Computed values

Q: What does vdW-DF3-opt1 give for a 2D sheet of Ni5AlSe2 in I4/mmm, no. 139 (N = 3 layers) (remark: doubtful)?
A: The cleavage energy is 0.4 J/m2.